DFT results

crystal  symmetry  system  functional  remark  formation energy [eV]
Ga₆N₄PAs  #156  neutral nitrogen-site vacancy (site 2 of 4), pure-element reservoirs, 36-atom supercell  DFT (LDA)  doubtful: it includes the strain energy of another functional's geometry  4.03
YSc3Al4N8  Cm  neutral Sc vacancy (site 3 of 3), 64-atom cell, from the pure elements  DFT-PBEsol  -  8.56
Ti₅InGa₂ intermetallic  #140  neutral gallium-site vacancy, pure-element reservoirs, 32-atom supercell  DFT (LDA)  doubtful: it includes the strain energy of another functional's geometry  2.89
ZrBr₂Cl  #38  neutral chlorine-site vacancy, pure-element reservoirs, 32-atom supercell  rev-vdW-DF2  -  4.26